First-principles data

With rVV10, we obtain for TeSe3O8 (Pm, no. 6) (remark: doubtful) an electron effective mass of 1.69 m_0.
With PBEsol, we obtain for AuRhO2 (P6_3/mmc, no. 194) an electron effective mass of 0.53 m_0.
Calculations on KCdSbI5Br (P1, no. 1) with optB88-vdW yield an electron effective mass of 0.75 m_0.
With r2SCAN, we obtain for LuSb2O4Cl (P4/mmm) an electron effective mass of 0.28 m_0.
Calculations on TlMgBiBr6 (P312, no. 149) with HLE17 (remark: doubtful) yield an electron effective mass of 1.22 m_0.
With rMGGAC, we obtain for Zn3S2Te (I-4m2) an electron effective mass of 0.21 m_0.
Calculations on Hf2N2S (I4/mmm, no. 139) with PBEsol (remark: doubtful) yield an electron effective mass of 0.31 m_0.
With OFR2, we obtain for SrSn4Se5 (Immm, no. 71) (remark: doubtful: the gap is so narrow that the bands may be inverted) an electron effective mass of 0.15 m_0.
With AM05, we obtain for Rb2Na2ThO4 (C2/m, no. 12) an electron effective mass of 0.51 m_0.
Calculations on CsKBrI (R3m, no. 160) with SCAN+rVV10 yield an electron effective mass of 0.37 m_0.
With TM, we obtain for La3YO8 (Cm, no. 8) an electron effective mass of 1.08 m_0.
Calculations on Sr2CdO3 (Immm) with PBEsol yield an electron effective mass of 0.37 m_0.
With LDA, we obtain for NbS2F2 (P-1, no. 2) an electron effective mass of 2.06 m_0.
With HLE16, we obtain for BaSr2S3 (Immm, no. 71) an electron effective mass of 0.72 m_0.
Calculations on BaSrPb2O6 (Imm2) with PBEsol+D3(BJ) yield an electron effective mass of 0.42 m_0.
With PBEsol, we obtain for Ba5Te3SSe (Cm, no. 8) (remark: doubtful) an electron effective mass of 0.38 m_0.
Calculations on RbNa2Sc3Te6 (Cm, no. 8) with r2SCAN (remark: doubtful) yield an electron effective mass of 0.77 m_0.
With r2SCAN, we obtain for SrLa2ZnO5 (I4/mcm, no. 140) an electron effective mass of 0.91 m_0.
With r2SCAN, we obtain for GeSiS2Se2 (C2) an electron effective mass of 0.74 m_0.
With HISS, we obtain for Nb2VMn3Al6 (Imm2) (remark: doubtful) an electron effective mass of 0.78 m_0.
Calculations on LiCa2PO (P4/mmm, no. 123) with LDA yield an electron effective mass of 0.19 m_0.
Calculations on Zn6S2Te3Se (P1) with HISS yield an electron effective mass of 0.16 m_0.
Calculations on BeZn5Se6 (P3m1, no. 156) with HSE06 yield an electron effective mass of 0.15 m_0.
Calculations on RbYLuF7 (Amm2) with AM05 yield an electron effective mass of 0.56 m_0.
With r2SCAN+rVV10, we obtain for Ge3S5Se (R3) an electron effective mass of 0.35 m_0.
Calculations on K6O2S (P-31m) with mBJ yield an electron effective mass of 0.61 m_0.
With HSE06, we obtain for CuHg2GaS4 (I-42m, no. 121) an electron effective mass of 0.12 m_0.
Calculations on YSc2Ga2N5 (R-3m, no. 166) with r2SCAN+D3(BJ) yield an electron effective mass of 0.43 m_0.
Calculations on RbK3Ag4Se4 (I4mm, no. 107) with PBEsol yield an electron effective mass of 0.11 m_0.
With r2SCAN, we obtain for half-Heusler HfPtGe (F-43m, no. 216) an electron effective mass of 0.99 m_0.
Calculations on BaSr2Lu4O9 (R3) with r2SCAN yield an electron effective mass of 0.43 m_0.
With MS0, we obtain for Be2Zn2STe3 (P-4m2, no. 115) an electron effective mass of 0.23 m_0.